[HSE06] diamond cubic Si (Fd-3m), Ge on Si's site next to interstitial H: binding energy Eb (EF at the VBM, positive if bound) = 0.00 eV, binding energy Eb (EF at midgap, positive if bound) = 0.00 eV, binding energy Eb (EF at the CBM, positive if bound) = 0.13 eV, binding energy Eb (neutral pair from neutral constituents, positive if bound) = -0.02 eV
[r2SCAN] beta-silicon nitride, nearest-neighbor B_Si–Si_N pair (remark: B_Si–Si_N can rearrange into a lower defect): binding energy Eb (B_Si[0] + Si_N[2+] -> (B_Si–Si_N)[2+], positive if bound) = 3.61 eV, binding energy Eb (B_Si[0] + Si_N[1+] -> (B_Si–Si_N)[1+], positive if bound) = 2.53 eV
[PBE0] monoclinic hafnium oxide, nearest-neighbor S_O–V_Hf pair (remark: S_O–v_Hf can rearrange into a lower defect; the host may rearrange around v_Hf(-2)): binding energy Eb (S_O[0] + V_Hf[2−] -> (S_O–V_Hf)[2−], positive if bound) = 4.70 eV
[HSE06] alpha-alumina (R-3c, #167), nearest-neighbor Hf_Al–N_O pair (remark: some electrons of Hf_Al(-2) may be the host's own): binding energy Eb (EF at the CBM, positive if bound) = -0.26 eV
[HSE06] gallium arsenide, nearest-neighbor Be_Ga–Si_Ga pair: binding energy Eb (EF at the VBM, positive if bound) = 0.28 eV, binding energy Eb (EF at midgap, positive if bound) = 0.28 eV, binding energy Eb (EF at the CBM, positive if bound) = 0.28 eV, binding energy Eb (neutral pair from neutral constituents, positive if bound) = 1.63 eV
[HSE06] α-quartz silica, nearest-neighbor N_O–Li_i pair: binding energy Eb (N_O[0] + Li_i[1+] -> (N_O–Li_i)[1+], positive if bound) = 0.14 eV, binding energy Eb (N_O[1−] + Li_i[1+] -> (N_O–Li_i)[0], positive if bound) = 1.57 eV
[HSE06] ZrSiO4 (I41/amd), Al on Si's site next to La on Zr's site (remark: Al_Si–La_Zr(+2) can rearrange into a lower defect; the host may rearrange around Al_Si–La_Zr(+2)): binding energy Eb (EF at the VBM, positive if bound) = 0.56 eV
[r2SCAN] ordered Hf0.5Zr0.5O2 (Pc, #7), nearest-neighbor Si_Hf–O_i pair, ordered arrangement of the alloy atoms: binding energy Eb (Si_Hf[0] + O_i[0] -> (Si_Hf–O_i)[0], positive if bound) = 0.86 eV, binding energy Eb (Si_Hf[0] + O_i[2−] -> (Si_Hf–O_i)[2−], positive if bound) = 0.99 eV
[PBE0] α-quartz germanium dioxide, nearest-neighbor Y_Ge–H_i pair (remark: Y_Ge can rearrange into a lower defect): binding energy Eb (Y_Ge[0] + H_i[1+] -> (Y_Ge–H_i)[1+], positive if bound) = 1.06 eV, binding energy Eb (Y_Ge[1−] + H_i[1+] -> (Y_Ge–H_i)[0], positive if bound) = 1.55 eV
[PBE0] fluorite calcium fluoride, nearest-neighbor V_Ca–V_Ca pair (remark: the host may rearrange around v_Ca–v_Ca(0); the host may rearrange around v_Ca(0)): binding energy Eb (V_Ca[0] + V_Ca[0] -> (V_Ca–V_Ca)[0], positive if bound) = 1.32 eV
[r2SCAN] monoclinic zirconia (P21/c, #14), nearest-neighbor Sr_Zr–F_i pair (remark: Sr_Zr–F_i(-1) can rearrange into a lower defect; the host may rearrange around Sr_Zr–F_i(-1); Sr_Zr–F_i can rearrange into a lower defect; the host may rearrange around Sr_Zr(0); F_i can rearrange into a lower defect): binding energy Eb (Sr_Zr[0] + F_i[1−] -> (Sr_Zr–F_i)[1−], positive if bound) = 2.17 eV
[r2SCAN] cubic indium oxide, nearest-neighbor F_O–Zn_In pair: binding energy Eb (F_O[1+] + Zn_In[0] -> (F_O–Zn_In)[1+], positive if bound) = 0.42 eV, binding energy Eb (F_O[1+] + Zn_In[1−] -> (F_O–Zn_In)[0], positive if bound) = 0.73 eV
[HSE06] germanium, nearest-neighbor Al_Ge–Ga_Ge pair: binding energy Eb (EF at midgap, positive if bound) = -0.63 eV, binding energy Eb (EF at the CBM, positive if bound) = -0.63 eV
[HSE06] sinoite (disilicon dinitride oxide), nearest-neighbor F_O–P_Si pair: binding energy Eb (F_O[1+] + P_Si[1+] -> (F_O–P_Si)[2+], positive if bound) = -1.30 eV, binding energy Eb (F_O[1−] + P_Si[1+] -> (F_O–P_Si)[0], positive if bound) = 2.17 eV, binding energy Eb (F_O[1−] + P_Si[1−] -> (F_O–P_Si)[2−], positive if bound) = 1.01 eV
[HSE06] beta-gallium oxide (C2/m, #12), nearest-neighbor F_O–Zr_Ga pair: binding energy Eb (F_O[1+] + Zr_Ga[1+] -> (F_O–Zr_Ga)[2+], positive if bound) = -0.60 eV
[HSE06] bromellite (beryllium oxide), nearest-neighbor F_O–V_O pair (remark: F_O–v_O(-2) has rearranged away from the named sites; some electrons of F_O(-3) may be the host's own; some electrons of v_O(-4) may be the host's own; v_O(-4) has rearranged away from the named sites; v_O(-4) may not be converged; the host may rearrange around v_O(-4)): binding energy Eb (EF at the CBM, positive if bound) = -2.69 eV